r2SCAN+rVV10 gives the band of the antisymmetric N-C stretch of CH3 bonded to N (mixed with the skeletal bend at Si bonded to N and three Si; rock of CH3 bonded to N; one mode per cell) at the reacting site after the step SiMe3(NMe2) → SiMe3* + NMe2* on clean (100) face of silicon with p(2×2)-ordered buckled dimers (cell covering 1.2 square nanometres) (remark: not checked against measurements; this method's intensities are noisy on Si and Ge, and weak ones by twofold or more; the product may have lower forms) an IR intensity per cell from the dynamic dipole normal to the surface of 1.2 km/mol.
PBEsol gives the band of the rock of CH3 bonded to C (mixed with the C-C stretch of CH2 bonded to C and Si; wag of CH2 bonded to C and Si; the higher in wavenumber of 2 such; one mode per cell) at the reacting site after the step O-H* + Si(nPr)Cl3 → O-Si(nPr)Cl2* + HCl on amorphous SiO2 with 4.1 OH per nm² (1.5 nm² cell) (remark: not checked against measurements; one small patch, and a learned potential made the glass; the product may have lower forms) an IR intensity per cell from the dynamic dipole normal to the surface of 2.8 km/mol.
PBEsol gives the band of the rock of NH2 bonded to Si (one mode per cell) at the reacting site after the step N-H* + SiMe2(NMe2)2 → N-SiMe2(NMe2)* + HNMe2 on NH2/NH-terminated β-Si3N4(0001) (6.0 NH2 nm⁻², 6.0 NH nm⁻²) (cell covering 1.5 square nanometres) (remark: not checked against measurements; the product may have lower forms) an IR intensity per cell from the dynamic dipole normal to the surface of 12 km/mol.
rev-vdW-DF2 predicts that the band of the O-H stretch of OH bonded to two Hf (the 2nd highest in wavenumber of 3 such; 2 modes per cell) on amorphous HfO2 surface with 6.7 OH groups per nm² (cell covering 1.2 square nanometres) (remark: not checked against measurements; one small patch, and a learned potential made the glass) has an IR intensity per cell from the dynamic dipole normal to the surface of 55 km/mol.